| Compound | Space group | System | Functional | Lowest energy change on exchanging the positions of two dissimilar atoms [eV] |
|---|---|---|---|---|
| In3Mg2Zr | #123 | elements: metals | r²SCAN | -0.10 |
| RhSi | Pnma | - | r²SCAN | 3.96 |
| HfN4Zr2 | #62 | elements: metals | r²SCAN | 0.01 |
| Mn6PtRh | #123 | - | r²SCAN | 0.04 |
| GdLiS2 | #166 | elements: metals | r²SCAN | 0.62 |
| GeHo4Os | #62 | elements: metals | r²SCAN+rVV10 | 0.98 |
| AuNi4Sc | #216 | - | r²SCAN | 1.01 |
| MnRh5Zn6 | Immm | - | r²SCAN | 0.06 |
| FeGe5Mn2 | #118 | - | r²SCAN | -0.06 |
| Fe2MgY6 | #71 | - | r²SCAN | 0.68 |
| Pr2BeSb4 | P-4m2 | - | r²SCAN+rVV10 | 2.70 |
| FeCo6 | C2/m | - | r²SCAN | -0.03 |